## monoclinic Ca-Pd-Au compound Ca6PdAu5 (space group C2/m), point defect Sr_Ca (next to 6 Au and 2 Pd), 1 out of 18
DFT-HSE06 results
electronic DOS in a window of about ±0.4 eV centered on the Fermi energy: 0.497 states/eV per atom